Computed values

| formula | symmetry | case | observed | theory | remark | result |
|---|---|---|---|---|---|---|
| KNa5S6 | Amm2 | neutral Na-on-S antisite (site 1 of 2), 36-atom cell, from the pure elements | - | revPBE | doubtful: it includes the strain energy of another functional's geometry | formation enthalpy 0.19 eV |
| tetragonal AsFe$_{2}$I | P4mm | two-dimensional (2D) nanosheet, 1-layer | - | PBE+D3(BJ) | - | formation energy 0.15 eV/atom |
| monoclinic Al$_{2}$As$_{6}$Ga$_{5}$P | Cm | Sb$_{\mathrm{As}}$ (site 5 of 6), 1 out of 18 | - | DFT-PBEsol | - | a 6.928 angstrom; lattice parameter b 3.999 angstrom; cell parameter along the c axis 22.97 angstrom; mean distance between the dopant and its 4 nearest neighbours 2.584 angstrom; per-atom volume change ΔV/V$_{0}$ 1.144 % |
| cinnabar CdTe | P3121 | (10-10) surface, 9.1 Å film | bulk CdTe (F-43m): band gap = 1.45 eV (298 K) | DFT-PBE | - | theoretical minimum direct band gap 0.665 eV |
| tetragonal C$_{2}$CdInSc | P$\bar{4}$m2 | - | - | PBEsol0 | - | theoretical E$_{gap}$ 1.63 eV |
| cubic AgCl$_{6}$Cs$_{2}$Sc | Fm$\bar{3}$m | neutral Ag$_{\mathrm{Cs}}$, 30 atoms per supercell | - | AM05 | - | theoretical widest band gap in the vicinity of the Fermi level 3.086 eV; theoretical E$_{LUMO}$ − E$_{HOMO}$ 3.086 eV |
| BiInSe3 | - | neutral In vacancy in a sheet, 35-atom cell | - | DFT (r2SCAN) | - | total magnetic moment per cell 2.998 μ_B; max. atomic spin moment m$_{s}$ 0.379 μ_B |
| orthorhombic ordered W$_{0.5}$Mo$_{0.5}$S$_{2}$ | Pmma | two-dimensional (2D) nanosheet, 2 layers thick | - | hybrid DFT (HSE06) | - | electron affinity (EA) 3.96 eV |